Computed values

transition-state theory with Eckart tunneling on ωB97M-V//ωB97X-D3(BJ) predicts that the gas-phase oxidative addition Co(CO)3 + H2 → CoH2(CO)3 (remark: this method missed its lab check on rates; a lower saddle may exist; may be far slower at low pressure) has a decadic logarithm of the reaction rate constant in cm³ per molecule per second at 100 °C in the high-pressure limit of -16.4, a decadic logarithm of the reaction rate constant in cm³ per molecule per second at 200 °C in the high-pressure limit of -15.3, a decadic logarithm of the reaction rate constant in cm³ per molecule per second at 300 °C in the high-pressure limit of -14.6 and a decadic logarithm of the reaction rate constant in cm³ per molecule per second at 400 °C in the high-pressure limit of -14.1.
transition-state theory with Eckart tunneling on r2SCAN-D4//ωB97X-D3(BJ) gives the gas-phase reaction Si(CH3)2(N(CH3)2)2 + Si(NH2)4 → Si(CH3)2(N(CH3)2)(NHSi(NH2)3) + HN(CH3)2 (second reactant: a molecular model of an amino group; surface modeled: silicon nitride) (remark: not checked against measurements) a decadic logarithm of the reaction rate constant in cm³ per molecule per second at 100 °C in the high-pressure limit of -34.8, a decadic logarithm of the reaction rate constant in cm³ per molecule per second at 200 °C in the high-pressure limit of -30.9, a decadic logarithm of the reaction rate constant in cm³ per molecule per second at 300 °C in the high-pressure limit of -28.4 and a decadic logarithm of the reaction rate constant in cm³ per molecule per second at 400 °C in the high-pressure limit of -26.6.
transition-state theory with Eckart tunneling on PBE0-D3(BJ)//ωB97X-D3(BJ) gives the gas-phase oxidative addition CuI + HCl → CuHClI (remark: the same calculation in ωB97M-V missed its lab check on rates; needs a change of spin, so may be far slower; may be far slower at low pressure; a path in another spin may be far faster) a log10 k (k in cm³ molecule⁻¹ s⁻¹, 100 °C, triplet path, high-pressure limit) of -41.6, a log10 k (k in cm³ molecule⁻¹ s⁻¹, 200 °C, triplet path, high-pressure limit) of -35.2, a log10 k (k in cm³ molecule⁻¹ s⁻¹, 300 °C, triplet path, high-pressure limit) of -30.9 and a log10 k (k in cm³ molecule⁻¹ s⁻¹, 400 °C, triplet path, high-pressure limit) of -27.9.
transition-state theory with Eckart tunneling on PW6B95-D3(BJ)//ωB97X-D3(BJ) predicts that the gas-phase proton-transfer reaction MoO2Br2 + HCOOH → MoO2(HCOO)Br + HBr (remark: the same calculation in ωB97M-V missed its lab check on rates) has a decadic logarithm of the reaction rate constant in cm³ per molecule per second at 100 °C in the high-pressure limit of -20.9, a decadic logarithm of the reaction rate constant in cm³ per molecule per second at 200 °C in the high-pressure limit of -19.6, a decadic logarithm of the reaction rate constant in cm³ per molecule per second at 300 °C in the high-pressure limit of -18.7 and a decadic logarithm of the reaction rate constant in cm³ per molecule per second at 400 °C in the high-pressure limit of -18.0.
transition-state theory with Eckart tunneling on PBE0-D3(BJ)//ωB97X-D3(BJ) predicts that the gas-phase silylation Ir(acac)(cod) + Si2H6 → Ir(SiH3)(cod) + SiH3OC(CH3)(CHC(CH3)(O)) (acac: acetylacetonate, cod: 1,5-cyclooctadiene) (remark: not checked against measurements; a far lower saddle may exist) has a decadic logarithm of the reaction rate constant in cm³ per molecule per second at 100 °C in the high-pressure limit of -24.8, a decadic logarithm of the reaction rate constant in cm³ per molecule per second at 200 °C in the high-pressure limit of -21.2, a decadic logarithm of the reaction rate constant in cm³ per molecule per second at 300 °C in the high-pressure limit of -19.6 and a decadic logarithm of the reaction rate constant in cm³ per molecule per second at 400 °C in the high-pressure limit of -18.9.
transition-state theory with Eckart tunneling on ωB97M-V//ωB97X-D3(BJ) gives the gas-phase reaction WF6 + SiH(NH2)3 → WHF5 + SiF(NH2)3 (second reactant: a molecular model of a hydride on nitride; surface modeled: silicon nitride) (remark: not checked against measurements; part of the path wasn't followed, so the barrier may be higher) a decadic logarithm of the reaction rate constant in cm³ per molecule per second at 100 °C in the high-pressure limit of -22.2, a decadic logarithm of the reaction rate constant in cm³ per molecule per second at 200 °C in the high-pressure limit of -20.6, a decadic logarithm of the reaction rate constant in cm³ per molecule per second at 300 °C in the high-pressure limit of -19.6 and a decadic logarithm of the reaction rate constant in cm³ per molecule per second at 400 °C in the high-pressure limit of -18.9.
transition-state theory with Eckart tunneling on r2SCAN-D4//ωB97X-D3(BJ) gives the homogeneous gas-phase silylation step ZnCl2 + SiHCl3 → Zn(SiCl3)Cl + HCl (remark: not checked against measurements) a decadic logarithm of the reaction rate constant in cm³ per molecule per second at 100 °C in the high-pressure limit of -37.8, a decadic logarithm of the reaction rate constant in cm³ per molecule per second at 200 °C in the high-pressure limit of -32.5, a decadic logarithm of the reaction rate constant in cm³ per molecule per second at 300 °C in the high-pressure limit of -29.0 and a decadic logarithm of the reaction rate constant in cm³ per molecule per second at 400 °C in the high-pressure limit of -26.6.
transition-state theory with Eckart tunneling on PW6B95-D3(BJ)//ωB97X-D3(BJ) gives the gas-phase oxidative addition RhCp(CO) + CH3CH2I → Rh(C2H5)CpI(CO) (remark: the same calculation in ωB97M-V missed its lab check on rates; overstated, as the saddle lies below the reactants; may be far slower at low pressure; backside and radical paths weren't searched) a decadic logarithm of the reaction rate constant in cm³ per molecule per second at 100 °C in the high-pressure limit of -12.1, a decadic logarithm of the reaction rate constant in cm³ per molecule per second at 200 °C in the high-pressure limit of -12.9, a decadic logarithm of the reaction rate constant in cm³ per molecule per second at 300 °C in the high-pressure limit of -13.3 and a decadic logarithm of the reaction rate constant in cm³ per molecule per second at 400 °C in the high-pressure limit of -13.6.